First-principles data

rhombohedral K8SrCaW4ReO20(AsO4) [R3, No. 146] by HSE06 hybrid DFT => calculated E_g 4.10 eV
orthorhombic Ge2TcO6 [Pnnm, No. 58] by HSE06 hybrid DFT => enthalpy of formation -1.64 eV/atom